{"formula": "TaSiC2", "sg": "P-4m2", "xc": "r2SCAN", "length of lattice vector a [angstrom]": 3.231, "unit-cell parameter c [angstrom]": 9.363}
{"formula": "Al₂Cu₄Ni", "sg": "Cm, No. 8", "xc": "r2SCAN", "length of lattice vector a [angstrom]": 8.384, "cell parameter along the b axis [angstrom]": 3.585, "unit-cell parameter c [angstrom]": 5.627, "density ρ [g cm⁻³]": 7.238, "⟨dNN⟩ [angstrom]": 2.484, "angle β between the conventional lattice vectors a and c [°]": 95.56}
{"formula": "ZrScP₂", "sg": "R-3m, No. 166", "case": "substitutional Ti on the Zr site (TiZr), substituted fraction x = 1/7", "xc": "r2SCAN", "length of lattice vector a [angstrom]": 3.724, "unit-cell parameter c [angstrom]": 18.36, "avg. dopant–NN distance (6 neighbors) [angstrom]": 2.574, "volume change per atom [%]": -1.129}
{"formula": "BiY₃Te₂", "sg": "C2/m, No. 12", "xc": "PBEsol", "length of lattice vector a [angstrom]": 7.498, "cell parameter along the b axis [angstrom]": 12.99, "unit-cell parameter c [angstrom]": 4.348}
{"formula": "CoRuNb", "sg": "P6₃/mmc, No. 194", "xc": "r2SCAN", "length of lattice vector a [angstrom]": 4.216, "unit-cell parameter c [angstrom]": 5.307, "density ρ [g cm⁻³]": 10.28, "⟨dNN⟩ [angstrom]": 2.507, "smallest interatomic separation [angstrom]": 2.434}
{"formula": "β-ZnP₂", "sg": "P2₁/c, No. 14", "case": "substitutional Br on the Zn site (BrZn) (site 1 of 2), substituted fraction x = 1/16", "xc": "r2SCAN", "length of lattice vector a [angstrom]": 8.934, "cell parameter along the b axis [angstrom]": 7.269, "unit-cell parameter c [angstrom]": 7.570, "avg. dopant–NN distance (4 neighbors) [angstrom]": 2.738, "volume change per atom [%]": 1.860}
{"formula": "Pd₄Te", "sg": "Fdd2, No. 43", "experiment": "Pd4Te (primitive cubic): density 11.4 g/cm³ (pycnometry)", "xc": "r2SCAN", "length of lattice vector a [angstrom]": 9.724, "cell parameter along the b axis [angstrom]": 13.20, "unit-cell parameter c [angstrom]": 5.164, "density ρ [g cm⁻³]": 11.09, "⟨dNN⟩ [angstrom]": 2.664, "average bond length from Te to its 12 closest atoms [angstrom]": 2.890}
{"formula": "HfAu", "sg": "P4/nmm, No. 129", "experiment": "a = 3.46 Å (TiCu type (B11))", "xc": "r2SCAN", "length of lattice vector a [angstrom]": 3.483, "unit-cell parameter c [angstrom]": 6.326, "density ρ [g cm⁻³]": 16.25, "⟨dNN⟩ [angstrom]": 2.837, "smallest interatomic separation [angstrom]": 2.837}
{"formula": "AlGaNiRu", "sg": "Pmmm, No. 47", "case": "substitutional Si on the Al site (SiAl), substituted fraction x = 1/8", "xc": "r2SCAN", "length of lattice vector a [angstrom]": 3.016, "cell parameter along the b axis [angstrom]": 4.067, "unit-cell parameter c [angstrom]": 4.097, "avg. dopant–NN distance (8 neighbors) [angstrom]": 2.479, "volume change per atom [%]": -0.386}
{"formula": "CuSrAs", "sg": "I4₁md, No. 109", "case": "substitutional La on the Sr site (LaSr), substituted fraction x = 1/10", "xc": "r2SCAN", "length of lattice vector a [angstrom]": 4.270, "unit-cell parameter c [angstrom]": 14.62, "avg. dopant–NN distance (12 neighbors) [angstrom]": 3.222, "volume change per atom [%]": -0.482}
{"formula": "In₄GeSb₂Se", "sg": "Fmm2, No. 42", "xc": "r2SCAN", "length of lattice vector a [angstrom]": 9.010, "cell parameter along the b axis [angstrom]": 9.020, "unit-cell parameter c [angstrom]": 12.79, "density ρ [g cm⁻³]": 5.460, "⟨dNN⟩ [angstrom]": 2.699, "average bond length from Se to its 4 closest atoms [angstrom]": 2.798}
{"formula": "Ni₄TiHf₂Si₄", "sg": "Immm, No. 71", "case": "substitutional Co on the Ni site (CoNi), substituted fraction x = 1/12", "xc": "r2SCAN", "length of lattice vector a [angstrom]": 3.809, "cell parameter along the b axis [angstrom]": 6.274, "unit-cell parameter c [angstrom]": 12.47, "avg. dopant–NN distance (10 neighbors) [angstrom]": 2.531, "volume change per atom [%]": -0.129}
{"formula": "Ba2CaAl2As4", "sg": "P-1", "xc": "r2SCAN", "length of lattice vector a [angstrom]": 4.146, "cell parameter along the b axis [angstrom]": 7.810, "unit-cell parameter c [angstrom]": 8.272}
{"formula": "Ir₃Fe", "sg": "P4/mmm, No. 123", "xc": "PBEsol", "length of lattice vector a [angstrom]": 3.767, "unit-cell parameter c [angstrom]": 3.768}
{"formula": "HgCd₂S₂Se", "sg": "Cmc2₁, No. 36", "case": "substitutional Ga on the Hg site (GaHg), substituted fraction x = 1/6", "xc": "r2SCAN", "length of lattice vector a [angstrom]": 12.65, "cell parameter along the b axis [angstrom]": 7.311, "unit-cell parameter c [angstrom]": 6.911, "avg. dopant–NN distance (4 neighbors) [angstrom]": 2.398, "volume change per atom [%]": -0.306}
{"formula": "CoRhY₂C", "sg": "P4/mmm, No. 123", "xc": "r2SCAN", "length of lattice vector a [angstrom]": 4.942, "unit-cell parameter c [angstrom]": 3.533}